{"formula": "amorphous ternary oxide containing indium and zinc in a mole ratio of 1 to 5", "case": "O atom (neighbours Zn at 1.95 Å (which has 4 O), Zn at 2.04 Å (5 O), Zn at 2.05 Å (4 O), Zn at 2.11 Å (4 O); 1.92 Å from the defect) at an O vacancy (charge +2; the missing O was bonded to 4 Zn; nearest metals Zn at 1.9 Å, Zn at 2.0 Å, Zn at 2.1 Å, Zn at 2.5 Å and Zn at 2.9 Å), 1 eV line broadening, absolute energy scale set by the measured peak of ZnO", "xc": "r2SCAN with a full core hole", "remark": "such values missed their lab check; a learned potential made the glass", "O K-edge absorption onset at a cross section of 0.25 Mb [eV]": 532.08, "intensity-weighted mean energy of the O K-edge absorption (528–548 eV) [eV]": 538.23, "photon energy of the 1st of 2 absorption maxima at the oxygen K edge [eV]": 534.6, "photon energy of O K-edge absorption peak 2 of 2 [eV]": 543.1}
{"formula": "amorphous ternary oxide containing indium and zinc in a mole ratio of 5 to 1", "case": "O atom (neighbours Zn at 2.11 Å (which has 5 O), In at 2.14 Å (6 O), In at 2.16 Å (5 O), In at 2.23 Å (6 O)), non-defective cell, melt-quench realization 6, spectrum broadened by 1 eV, photon energies calibrated using the experimental ZnO peak", "xc": "LAK with a full core hole on r2SCAN geometries", "remark": "such values missed their lab check; a learned potential made the glass", "O K-edge absorption onset at a cross section of 0.25 Mb [eV]": 531.48, "intensity-weighted mean energy of the O K-edge absorption (528–548 eV) [eV]": 538.15, "photon energy of the 1st of 2 absorption maxima at the oxygen K edge [eV]": 533.5, "photon energy of O K-edge absorption peak 2 of 2 [eV]": 537.8}
{"formula": "amorphous ternary oxide containing indium and gallium in a mole ratio of 2 to 1", "case": "O atom (neighbours Ga at 2.00 Å (which has 5 O), In at 2.08 Å (6 O), Ga at 2.14 Å (6 O), In at 2.19 Å (6 O)), non-defective cell, melt-quench realization 2, spectrum broadened by 1 eV, photon energies calibrated using the experimental ZnO peak", "xc": "r2SCAN with a full core hole", "remark": "such values missed their lab check; a learned potential made the glass", "O K-edge absorption onset at a cross section of 0.25 Mb [eV]": 532.07, "intensity-weighted mean energy of the O K-edge absorption (528–548 eV) [eV]": 538.30, "photon energy of the 1st of 2 absorption maxima at the oxygen K edge [eV]": 535.0, "photon energy of O K-edge absorption peak 2 of 2 [eV]": 540.2}
{"formula": "amorphous In-Ga-Zn-O (In:Ga:Zn = 2:1:3)", "case": "O atom (neighbours In at 2.09 Å (which has 6 O), In at 2.13 Å (6 O), In at 2.28 Å (6 O), Zn at 2.32 Å (4 O)), non-defective cell, melt-quench realization 6, spectrum broadened by 1 eV, photon energies calibrated using the experimental ZnO peak", "xc": "LAK with a full core hole on r2SCAN geometries", "remark": "such values missed their lab check; a learned potential made the glass", "O K-edge absorption onset at a cross section of 0.25 Mb [eV]": 531.35, "intensity-weighted mean energy of the O K-edge absorption (528–548 eV) [eV]": 537.98, "photon energy of the 1st of 2 absorption maxima at the oxygen K edge [eV]": 533.2, "photon energy of O K-edge absorption peak 2 of 2 [eV]": 537.9}
{"formula": "amorphous ternary oxide containing gallium and zinc in a mole ratio of 2 to 1", "case": "O atom (neighbours Ga at 1.83 Å (which has 5 O), Ga at 1.88 Å (5 O), Zn at 1.91 Å (4 O)), non-defective cell, melt-quench realization 7, spectrum broadened by 1 eV, photon energies calibrated using the experimental ZnO peak", "xc": "r2SCAN with half a core hole", "remark": "such values missed their lab check; a learned potential made the glass", "O K-edge absorption onset at a cross section of 0.25 Mb [eV]": 532.77, "intensity-weighted mean energy of the O K-edge absorption (528–548 eV) [eV]": 539.54, "photon energy of the 1st of 2 absorption maxima at the oxygen K edge [eV]": 535.4, "photon energy of O K-edge absorption peak 2 of 2 [eV]": 545.9}
{"formula": "amorphous In2O3", "case": "O atom (neighbours In at 2.00 Å (which has 4 O), In at 2.13 Å (6 O), In at 2.14 Å (6 O); 2.74 Å from the defect) at an O vacancy (charge +2; the missing O was bonded to 4 In; nearest metals In at 2.3 Å, In at 2.5 Å, In at 2.5 Å, In at 2.7 Å and In at 3.7 Å), 1 eV line broadening, absolute energy scale set by the measured peak of ZnO", "xc": "LAK with a full core hole on r2SCAN geometries", "remark": "such values missed their lab check; a learned potential made the glass", "O K-edge absorption onset at a cross section of 0.25 Mb [eV]": 530.68, "intensity-weighted mean energy of the O K-edge absorption (528–548 eV) [eV]": 538.41, "photon energy of the 1st of 5 absorption maxima at the oxygen K edge [eV]": 532.3, "photon energy of O K-edge absorption peak 2 of 5 [eV]": 537.2, "energy of the 3rd of 5 absorption maxima at the oxygen K edge [eV]": 539.4, "photon energy of the 4th of 5 absorption maxima at the oxygen K edge [eV]": 544.2}
{"formula": "amorphous In-Zn oxide (In:Zn = 1:2)", "case": "O atom (neighbours Zn at 1.91 Å (which has 4 O), In at 2.09 Å (6 O), In at 2.10 Å (6 O)), defect-free, quenched sample 5, 1 eV broadening, energy scale calibrated to ZnO's measured peak", "xc": "r2SCAN with half a core hole", "remark": "such values missed their lab check; a learned potential made the glass", "O K-edge absorption onset at a cross section of 0.25 Mb [eV]": 531.33, "intensity-weighted mean energy of the O K-edge absorption (528–548 eV) [eV]": 538.32, "photon energy of the 1st of 2 absorption maxima at the oxygen K edge [eV]": 533.0, "photon energy of O K-edge absorption peak 2 of 2 [eV]": 537.2}
{"formula": "amorphous ternary oxide containing indium and gallium in a mole ratio of 1 to 5", "case": "O atom (neighbours Ga at 1.85 Å (which has 5 O), Ga at 1.87 Å (4 O), Ga at 1.98 Å (5 O)), non-defective cell, melt-quench realization 5, spectrum broadened by 1 eV, photon energies calibrated using the experimental ZnO peak", "xc": "r2SCAN with a full core hole", "remark": "such values missed their lab check; a learned potential made the glass", "O K-edge absorption onset at a cross section of 0.25 Mb [eV]": 532.57, "intensity-weighted mean energy of the O K-edge absorption (528–548 eV) [eV]": 539.05, "photon energy of the 1st of 2 absorption maxima at the oxygen K edge [eV]": 534.8, "photon energy of O K-edge absorption peak 2 of 2 [eV]": 539.4}
{"formula": "amorphous In-Ga-Zn-O (In:Ga:Zn = 3:2:1)", "case": "O atom (of a hydroxyl; neighbours In at 2.12 Å (which has 6 O), In at 2.26 Å (6 O); H at 0.976 Å; 0.98 Å from the defect) at interstitial H (charge +1; as a hydroxyl; nearest metals Ga at 2.5 Å, In at 2.6 Å, In at 2.7 Å, In at 2.8 Å and In at 2.8 Å), 1 eV line broadening, absolute energy scale set by the measured peak of ZnO", "xc": "r2SCAN with half a core hole", "remark": "such values missed their lab check; a learned potential made the glass", "O K-edge absorption onset at a cross section of 0.25 Mb [eV]": 533.52, "intensity-weighted mean energy of the O K-edge absorption (528–548 eV) [eV]": 540.01, "photon energy of the 1st of 3 absorption maxima at the oxygen K edge [eV]": 536.5, "photon energy of O K-edge absorption peak 2 of 3 [eV]": 540.4, "energy of the 3rd of 3 absorption maxima at the oxygen K edge [eV]": 546.0}
{"formula": "amorphous In-Ga-Zn oxide (In:Ga:Zn = 1:1:2)", "case": "random O atom, defect-free", "xc": "r2SCAN with half a core hole", "remark": "such values missed their lab check; a learned potential made the glass", "average O K-edge XAS onset for the 3 atoms with 1 In and 2 Zn nearest neighbors (σ_abs = 0.25 Mb, 1 eV broadening, calibrated against the measured peak of ZnO) [eV]": 531.34, "average O K-edge XAS onset for the 9 atoms with 1 In and 3 Zn nearest neighbors (σ_abs = 0.25 Mb, 1 eV broadening, calibrated against the measured peak of ZnO) [eV]": 531.93, "site-averaged O K-edge XANES onset energy (3 sites with 4 Zn nearest neighbors, 0.25 Mb cross-section criterion, 1 eV broadening, energy scale aligned with the measured ZnO peak) [eV]": 532.10, "site-averaged O K-edge XANES centroid (64 sites, range 528–548 eV, broadening 1 eV, aligned to the experimental ZnO peak) [eV]": 538.84, "O K-edge absorption centroid (528–548 eV, 1 eV broadening, calibrated to the measured ZnO peak, minimum over 64 sites) [eV]": 538.19, "center of gravity of the O K-edge absorption spectrum between 528 and 548 eV (broadened by 1 eV, calibrated against the measured peak of ZnO, highest of 64 sites) [eV]": 539.61}
{"formula": "amorphous In-Ga-Zn oxide (In:Ga:Zn = 1:3:6)", "case": "O atom (neighbours Zn at 2.04 Å (which has 5 O), Zn at 2.07 Å (4 O), In at 2.08 Å (5 O), Zn at 2.15 Å (4 O); 2.41 Å from the defect) at an O vacancy (charge +2; the missing O was bonded to 1 In and 3 Zn; nearest metals Zn at 2.2 Å, Zn at 2.2 Å, Zn at 2.3 Å, In at 2.4 Å and Zn at 3.0 Å), 1 eV broadening, energy scale calibrated to ZnO's measured peak", "xc": "LAK with a full core hole on r2SCAN geometries", "remark": "such values missed their lab check; a learned potential made the glass; includes a lasting rearrangement of the glass", "O K-edge absorption onset at a cross section of 0.25 Mb [eV]": 531.36, "intensity-weighted mean energy of the O K-edge absorption (528–548 eV) [eV]": 538.40, "photon energy of the 1st of 4 absorption maxima at the oxygen K edge [eV]": 533.3, "photon energy of O K-edge absorption peak 2 of 4 [eV]": 536.1, "energy of the 3rd of 4 absorption maxima at the oxygen K edge [eV]": 540.3, "photon energy of the 4th of 4 absorption maxima at the oxygen K edge [eV]": 546.3}
{"formula": "amorphous In-Ga-Zn oxide (In:Ga:Zn = 3:1:1)", "case": "O atom (neighbours In at 2.03 Å (which has 5 O), In at 2.04 Å (5 O), In at 2.16 Å (6 O); 3.88 Å from the defect) at an O vacancy (charge 0; the missing O was bonded to 1 In and 2 Ga; nearest metals In at 1.4 Å, Ga at 1.8 Å, Ga at 2.3 Å, In at 3.5 Å and In at 3.5 Å), 1 eV broadening, energy scale calibrated to ZnO's measured peak", "xc": "r2SCAN with a full core hole", "remark": "such values missed their lab check; a learned potential made the glass; it may ionize in a larger cell", "O K-edge absorption onset at a cross section of 0.25 Mb [eV]": 531.05, "intensity-weighted mean energy of the O K-edge absorption (528–548 eV) [eV]": 538.53, "photon energy of the 1st of 3 absorption maxima at the oxygen K edge [eV]": 532.6, "photon energy of O K-edge absorption peak 2 of 3 [eV]": 539.5, "energy of the 3rd of 3 absorption maxima at the oxygen K edge [eV]": 542.1}
{"formula": "amorphous ternary oxide containing gallium and zinc in a mole ratio of 1 to 1", "case": "O atom (neighbours Ga at 1.85 Å (which has 4 O), Ga at 1.94 Å (4 O), Ga at 2.00 Å (5 O), Zn at 2.13 Å (4 O); 3.28 Å from the defect) at an O vacancy (charge +2; the missing O was bonded to 2 Ga and 1 Zn; nearest metals Ga at 2.7 Å, Ga at 3.2 Å, Ga at 3.3 Å, Zn at 3.4 Å and Ga at 3.5 Å), 1 eV line broadening, absolute energy scale set by the measured peak of ZnO", "xc": "r2SCAN with half a core hole", "remark": "such values missed their lab check; a learned potential made the glass; includes a lasting rearrangement of the glass", "O K-edge absorption onset at a cross section of 0.25 Mb [eV]": 533.30, "intensity-weighted mean energy of the O K-edge absorption (528–548 eV) [eV]": 539.37, "photon energy of the 1st of 4 absorption maxima at the oxygen K edge [eV]": 535.4, "photon energy of O K-edge absorption peak 2 of 4 [eV]": 537.3, "energy of the 3rd of 4 absorption maxima at the oxygen K edge [eV]": 539.6, "photon energy of the 4th of 4 absorption maxima at the oxygen K edge [eV]": 541.4}
{"formula": "amorphous ternary oxide containing indium and gallium in a mole ratio of 3 to 1", "case": "O atom (of a hydroxyl; neighbours In at 2.24 Å (which has 6 O), In at 2.28 Å (5 O), In at 2.33 Å (6 O); H at 1.004 Å; 1.0 Å from the defect) at interstitial H (charge +1; as a hydroxyl; nearest metals In at 2.6 Å, In at 2.6 Å, In at 2.6 Å, In at 2.8 Å and In at 3.2 Å), 1 eV line broadening, absolute energy scale set by the measured peak of ZnO", "xc": "LAK with a full core hole on r2SCAN geometries", "remark": "such values missed their lab check; a learned potential made the glass; includes a lasting rearrangement of the glass", "O K-edge absorption onset at a cross section of 0.25 Mb [eV]": 533.01, "intensity-weighted mean energy of the O K-edge absorption (528–548 eV) [eV]": 539.37, "photon energy of the 1st of 2 absorption maxima at the oxygen K edge [eV]": 534.2, "photon energy of O K-edge absorption peak 2 of 2 [eV]": 539.5}
{"formula": "amorphous In-Ga-Zn-O (In:Ga:Zn = 2:3:1)", "case": "O atom (neighbours Ga at 1.83 Å (which has 4 O), Ga at 1.92 Å (4 O), In at 2.36 Å (6 O), Zn at 2.42 Å (5 O)), non-defective cell, melt-quench realization 7, spectrum broadened by 1 eV, photon energies calibrated using the experimental ZnO peak", "xc": "LAK with a full core hole on r2SCAN geometries", "remark": "such values missed their lab check; a learned potential made the glass", "O K-edge absorption onset at a cross section of 0.25 Mb [eV]": 532.44, "intensity-weighted mean energy of the O K-edge absorption (528–548 eV) [eV]": 538.10, "photon energy of the 1st of 3 absorption maxima at the oxygen K edge [eV]": 534.3, "photon energy of O K-edge absorption peak 2 of 3 [eV]": 536.6, "energy of the 3rd of 3 absorption maxima at the oxygen K edge [eV]": 540.9}
{"formula": "amorphous In-Ga-Zn-O (In:Ga:Zn = 4:1:1)", "case": "O atom (neighbours Zn at 1.98 Å (which has 5 O), In at 2.06 Å (5 O), In at 2.11 Å (5 O)), defect-free quenched model 7 in its rearranged, lower-energy state, convolved with a 1 eV broadening function, energy axis calibrated on the observed ZnO peak", "xc": "LAK with a full core hole on r2SCAN geometries", "remark": "such values missed their lab check; a learned potential made the glass", "O K-edge absorption onset at a cross section of 0.25 Mb [eV]": 531.20, "intensity-weighted mean energy of the O K-edge absorption (528–548 eV) [eV]": 538.32, "photon energy of the 1st of 3 absorption maxima at the oxygen K edge [eV]": 533.8, "photon energy of O K-edge absorption peak 2 of 3 [eV]": 537.8, "energy of the 3rd of 3 absorption maxima at the oxygen K edge [eV]": 541.0}
{"formula": "amorphous In-Ga-Zn-O (In:Ga:Zn = 1:4:1)", "case": "O atom (neighbours Ga at 1.81 Å (which has 4 O), Zn at 1.89 Å (4 O), Zn at 1.98 Å (5 O)), non-defective cell, melt-quench realization 5, spectrum broadened by 1 eV, photon energies calibrated using the experimental ZnO peak", "xc": "LAK with a full core hole on r2SCAN geometries", "remark": "such values missed their lab check; a learned potential made the glass", "O K-edge absorption onset at a cross section of 0.25 Mb [eV]": 532.22, "intensity-weighted mean energy of the O K-edge absorption (528–548 eV) [eV]": 538.50, "O K-edge NEXAFS peak energy (sole peak) [eV]": 535.4}
{"formula": "amorphous In-Ga-Zn-O (In:Ga:Zn = 4:2:3)", "case": "O atom (of those within 4 Å) whose 1s level changes most at an O vacancy (charge 0)", "xc": "r2SCAN with half a core hole", "remark": "such values missed their lab check; a learned potential made the glass; some sites may ionize in a larger cell; some sites include a lasting rearrangement of the glass", "4-site average of the K-shell photoabsorption threshold Eth of O in a coordination environment of 1 In, 1 Ga and 1 Zn (0.25 Mb crossing, 1 eV smearing, calibrated to the experimental ZnO peak position) [eV]": 531.48, "site-averaged O K-edge XANES centroid (23 sites, range 528–548 eV, broadening 1 eV, aligned to the experimental ZnO peak) [eV]": 538.60, "O K-edge absorption centroid (528–548 eV, 1 eV broadening, calibrated to the measured ZnO peak, minimum over 23 sites) [eV]": 538.02, "center of gravity of the O K-edge absorption spectrum between 528 and 548 eV (broadened by 1 eV, calibrated against the measured peak of ZnO, highest of 23 sites) [eV]": 539.15, "1σ(E_centroid) for O K-edge XAS over 23 sites [eV]": 0.31, "center of gravity of the O K-edge absorption from 528 to 548 eV (mean of the 3 sites coordinated to 2 In, 1 Ga and 1 Zn, with 1 eV broadening, energy scale calibrated to the measured ZnO peak) [eV]": 538.69}
{"formula": "amorphous InGaZnO4 (cooled at 270 K/ps)", "case": "O atom (neighbours Ga at 1.87 Å (which has 4 O), Zn at 1.95 Å (4 O), Zn at 2.01 Å (5 O), Zn at 2.43 Å (5 O)), defect-free, quenched sample 6, 1 eV broadening, energy scale calibrated to ZnO's measured peak", "xc": "r2SCAN with a full core hole", "remark": "such values missed their lab check; a learned potential made the glass", "O K-edge absorption onset at a cross section of 0.25 Mb [eV]": 532.24, "intensity-weighted mean energy of the O K-edge absorption (528–548 eV) [eV]": 538.40, "O K-edge NEXAFS peak energy (sole peak) [eV]": 534.9}
{"formula": "amorphous In-Ga-Zn-O (In:Ga:Zn = 2:1:2)", "case": "O atom (neighbours Zn at 1.95 Å (which has 4 O), Ga at 2.15 Å (5 O), In at 2.18 Å (6 O), In at 2.24 Å (6 O); 3.5 Å from the defect) at an O vacancy (charge 0; the missing O was bonded to 2 Ga and 1 Zn; nearest metals Ga at 1.3 Å, Zn at 1.9 Å, Ga at 2.7 Å, Zn at 2.8 Å and In at 3.4 Å), 1 eV line broadening, absolute energy scale set by the measured peak of ZnO", "xc": "LAK with a full core hole on r2SCAN geometries", "remark": "such values missed their lab check; a learned potential made the glass; includes a lasting rearrangement of the glass", "O K-edge absorption onset at a cross section of 0.25 Mb [eV]": 531.73, "intensity-weighted mean energy of the O K-edge absorption (528–548 eV) [eV]": 538.17, "photon energy of the 1st of 3 absorption maxima at the oxygen K edge [eV]": 533.5, "photon energy of O K-edge absorption peak 2 of 3 [eV]": 538.1, "energy of the 3rd of 3 absorption maxima at the oxygen K edge [eV]": 541.0}
{"formula": "amorphous In-Ga-Zn-O (In:Ga:Zn = 5:1:6)", "case": "O atom (neighbours Zn at 2.02 Å (which has 4 O), Ga at 2.07 Å (5 O), Zn at 2.10 Å (4 O), In at 2.21 Å (5 O); 3.83 Å from the defect) at an O vacancy (charge +2; the missing O was bonded to 4 Zn; nearest metals Zn at 2.0 Å, Zn at 2.1 Å, Zn at 2.1 Å, Zn at 2.3 Å and Ga at 3.3 Å), 1 eV line broadening, absolute energy scale set by the measured peak of ZnO", "xc": "r2SCAN with half a core hole", "remark": "such values missed their lab check; a learned potential made the glass", "O K-edge absorption onset at a cross section of 0.25 Mb [eV]": 530.93, "intensity-weighted mean energy of the O K-edge absorption (528–548 eV) [eV]": 538.57, "photon energy of the 1st of 4 absorption maxima at the oxygen K edge [eV]": 531.9, "photon energy of O K-edge absorption peak 2 of 4 [eV]": 534.2, "energy of the 3rd of 4 absorption maxima at the oxygen K edge [eV]": 535.6, "photon energy of the 4th of 4 absorption maxima at the oxygen K edge [eV]": 541.0}
{"formula": "amorphous ternary oxide containing indium and gallium in a mole ratio of 1 to 2", "case": "O atom (neighbours Ga at 2.05 Å (which has 5 O), In at 2.13 Å (4 O), Ga at 2.14 Å (6 O), In at 2.17 Å (6 O)), non-defective cell, melt-quench realization 1, spectrum broadened by 1 eV, photon energies calibrated using the experimental ZnO peak", "xc": "r2SCAN with half a core hole", "remark": "such values missed their lab check; a learned potential made the glass", "O K-edge absorption onset at a cross section of 0.25 Mb [eV]": 531.57, "intensity-weighted mean energy of the O K-edge absorption (528–548 eV) [eV]": 538.66, "photon energy of the 1st of 3 absorption maxima at the oxygen K edge [eV]": 533.8, "photon energy of O K-edge absorption peak 2 of 3 [eV]": 535.4, "energy of the 3rd of 3 absorption maxima at the oxygen K edge [eV]": 538.8}
{"formula": "amorphous In-Ga-Zn-O (In:Ga:Zn = 1:2:1)", "case": "O atom (of a hydroxyl; neighbours Ga at 1.87 Å (which has 4 O), Ga at 1.89 Å (5 O); H at 1.016 Å; 1.02 Å from the defect) at interstitial H (charge +1; as a hydroxyl; nearest metals Ga at 2.3 Å, Ga at 2.6 Å, In at 2.7 Å, Ga at 2.8 Å and In at 3.0 Å), 1 eV line broadening, absolute energy scale set by the measured peak of ZnO", "xc": "r2SCAN with a full core hole", "remark": "such values missed their lab check; a learned potential made the glass", "O K-edge absorption onset at a cross section of 0.25 Mb [eV]": 534.35, "intensity-weighted mean energy of the O K-edge absorption (528–548 eV) [eV]": 539.99, "photon energy of the 1st of 2 absorption maxima at the oxygen K edge [eV]": 538.1, "photon energy of O K-edge absorption peak 2 of 2 [eV]": 547.2}
{"formula": "amorphous ternary oxide containing indium and zinc in a mole ratio of 2 to 1", "case": "O atom (neighbours In at 2.12 Å (which has 5 O), In at 2.18 Å (6 O), In at 2.22 Å (5 O), In at 2.23 Å (6 O); 2.38 Å from the defect) at an O vacancy (charge +2; the missing O was bonded to 3 In and 1 Zn; nearest metals Zn at 1.9 Å, In at 2.1 Å, In at 2.4 Å, In at 2.9 Å and In at 3.3 Å), 1 eV line broadening, absolute energy scale set by the measured peak of ZnO", "xc": "r2SCAN with a full core hole", "remark": "such values missed their lab check; a learned potential made the glass; includes a lasting rearrangement of the glass", "O K-edge absorption onset at a cross section of 0.25 Mb [eV]": 531.53, "intensity-weighted mean energy of the O K-edge absorption (528–548 eV) [eV]": 538.20, "photon energy of the 1st of 3 absorption maxima at the oxygen K edge [eV]": 533.4, "photon energy of O K-edge absorption peak 2 of 3 [eV]": 535.7, "energy of the 3rd of 3 absorption maxima at the oxygen K edge [eV]": 538.4}
{"formula": "amorphous In-Ga-Zn-O (In:Ga:Zn = 1:3:2)", "case": "O atom (of a hydroxyl; neighbours Ga at 1.95 Å (which has 4 O), Zn at 2.00 Å (5 O), Zn at 2.22 Å (4 O); H at 1.003 Å; 1.0 Å from the defect) at interstitial H (charge +1; as a hydroxyl; nearest metals Ga at 2.3 Å, Zn at 2.4 Å, Zn at 2.5 Å, Zn at 2.7 Å and Ga at 2.9 Å), 1 eV line broadening, absolute energy scale set by the measured peak of ZnO", "xc": "LAK with a full core hole on r2SCAN geometries", "remark": "such values missed their lab check; a learned potential made the glass; includes a lasting rearrangement of the glass", "O K-edge absorption onset at a cross section of 0.25 Mb [eV]": 534.05, "intensity-weighted mean energy of the O K-edge absorption (528–548 eV) [eV]": 539.83, "photon energy of the 1st of 3 absorption maxima at the oxygen K edge [eV]": 536.1, "photon energy of O K-edge absorption peak 2 of 3 [eV]": 539.8, "energy of the 3rd of 3 absorption maxima at the oxygen K edge [eV]": 546.5}
{"formula": "amorphous ternary oxide containing gallium and zinc in a mole ratio of 5 to 1", "case": "mean spectrum of 8 random O atoms, non-defective cell, melt-quench realization 8, spectrum broadened by 1 eV, photon energies calibrated using the experimental ZnO peak", "xc": "LAK with a full core hole on r2SCAN geometries", "remark": "such values missed their lab check; a learned potential made the glass", "O K-edge absorption onset at a cross section of 0.25 Mb [eV]": 532.74, "intensity-weighted mean energy of the O K-edge absorption (528–548 eV) [eV]": 538.77, "O K-edge NEXAFS peak energy (sole peak) [eV]": 534.9}
{"formula": "amorphous Ga-Zn oxide (Ga:Zn = 1:2)", "case": "O atom (neighbours Ga at 1.84 Å (which has 4 O), Zn at 1.91 Å (3 O), Zn at 1.92 Å (4 O); 3.41 Å from the defect) at an O vacancy (charge +2; the missing O was bonded to 1 Ga and 3 Zn; nearest metals Zn at 2.3 Å, Zn at 2.8 Å, Zn at 3.3 Å, Zn at 3.3 Å and Zn at 3.6 Å), 1 eV broadening, energy scale calibrated to ZnO's measured peak", "xc": "r2SCAN with a full core hole", "remark": "such values missed their lab check; a learned potential made the glass; includes a lasting rearrangement of the glass", "O K-edge absorption onset at a cross section of 0.25 Mb [eV]": 532.29, "intensity-weighted mean energy of the O K-edge absorption (528–548 eV) [eV]": 538.83, "photon energy of the 1st of 4 absorption maxima at the oxygen K edge [eV]": 534.3, "photon energy of O K-edge absorption peak 2 of 4 [eV]": 538.3, "energy of the 3rd of 4 absorption maxima at the oxygen K edge [eV]": 543.6, "photon energy of the 4th of 4 absorption maxima at the oxygen K edge [eV]": 547.0}
{"formula": "amorphous ternary oxide containing indium and zinc in a mole ratio of 1 to 1", "case": "O atom (neighbours Zn at 1.93 Å (which has 4 O), In at 2.03 Å (4 O), Zn at 2.05 Å (5 O), Zn at 2.08 Å (4 O); 2.42 Å from the defect) at an O vacancy (charge +2; the missing O was bonded to 2 In and 2 Zn; nearest metals In at 2.4 Å, In at 2.7 Å, Zn at 2.7 Å, Zn at 2.7 Å and Zn at 2.7 Å), 1 eV line broadening, absolute energy scale set by the measured peak of ZnO", "xc": "r2SCAN with a full core hole", "remark": "such values missed their lab check; a learned potential made the glass", "O K-edge absorption onset at a cross section of 0.25 Mb [eV]": 531.18, "intensity-weighted mean energy of the O K-edge absorption (528–548 eV) [eV]": 538.52, "photon energy of the 1st of 2 absorption maxima at the oxygen K edge [eV]": 536.1, "photon energy of O K-edge absorption peak 2 of 2 [eV]": 540.9}
{"formula": "amorphous ternary oxide containing gallium and zinc in a mole ratio of 1 to 5", "case": "O atom (neighbours Zn at 1.83 Å (which has 4 O), Zn at 1.86 Å (4 O), Zn at 1.91 Å (4 O); 2.74 Å from the defect) at an O vacancy (charge +2; the missing O was bonded to 1 Ga and 2 Zn; nearest metals Ga at 2.4 Å, Zn at 2.7 Å, Zn at 2.7 Å, Zn at 2.7 Å and Zn at 2.8 Å), 1 eV line broadening, absolute energy scale set by the measured peak of ZnO", "xc": "r2SCAN with a full core hole", "remark": "such values missed their lab check; a learned potential made the glass", "O K-edge absorption onset at a cross section of 0.25 Mb [eV]": 531.74, "intensity-weighted mean energy of the O K-edge absorption (528–548 eV) [eV]": 538.77, "photon energy of the 1st of 2 absorption maxima at the oxygen K edge [eV]": 536.6, "photon energy of O K-edge absorption peak 2 of 2 [eV]": 546.7}
{"formula": "amorphous In-Ga-Zn oxide (In:Ga:Zn = 5:1:3)", "case": "O atom (neighbours Zn at 1.93 Å (which has 4 O), Zn at 1.97 Å (4 O), Zn at 1.98 Å (4 O), In at 2.40 Å (5 O); 3.06 Å from the defect) at an O vacancy (charge 0; the missing O was bonded to 3 In and 1 Zn; nearest metals Zn at 1.7 Å, In at 2.0 Å, In at 2.2 Å, In at 2.8 Å and Zn at 3.0 Å), 1 eV broadening, energy scale calibrated to ZnO's measured peak", "xc": "LAK with a full core hole on r2SCAN geometries", "remark": "such values missed their lab check; a learned potential made the glass; it may ionize in a larger cell", "O K-edge absorption onset at a cross section of 0.25 Mb [eV]": 531.48, "intensity-weighted mean energy of the O K-edge absorption (528–548 eV) [eV]": 538.41, "photon energy of the 1st of 4 absorption maxima at the oxygen K edge [eV]": 532.8, "photon energy of O K-edge absorption peak 2 of 4 [eV]": 536.7, "energy of the 3rd of 4 absorption maxima at the oxygen K edge [eV]": 539.3, "photon energy of the 4th of 4 absorption maxima at the oxygen K edge [eV]": 545.8}
{"formula": "amorphous ternary oxide containing indium and zinc in a mole ratio of 1 to 3", "case": "O atom (neighbours Zn at 1.92 Å (which has 4 O), Zn at 1.95 Å (4 O), Zn at 2.02 Å (4 O), In at 2.15 Å (6 O)), non-defective cell, melt-quench realization 6, spectrum broadened by 1 eV, photon energies calibrated using the experimental ZnO peak", "xc": "LAK with a full core hole on r2SCAN geometries", "remark": "such values missed their lab check; a learned potential made the glass", "O K-edge absorption onset at a cross section of 0.25 Mb [eV]": 531.96, "intensity-weighted mean energy of the O K-edge absorption (528–548 eV) [eV]": 538.51, "photon energy of the 1st of 3 absorption maxima at the oxygen K edge [eV]": 534.9, "photon energy of O K-edge absorption peak 2 of 3 [eV]": 537.7, "energy of the 3rd of 3 absorption maxima at the oxygen K edge [eV]": 543.6}